{"formula": "Pd8Au2Al", "sg": "#12", "case": "(51-1) slab", "xc": "r2SCAN meta-GGA", "work function [eV]": 5.13}
{"formula": "Ca2Au2Bi", "sg": "#65", "case": "(131) slab", "xc": "r2SCAN+rVV10", "work function [eV]": 3.36}
{"formula": "Magnéli phase V5O9", "case": "(10-1) slab", "xc": "r2SCAN meta-GGA", "work function [eV]": 4.90}
{"formula": "Gd3AlO", "sg": "Pm-3m", "case": "(221) surface", "xc": "r2SCAN meta-GGA", "work function [eV]": 3.14}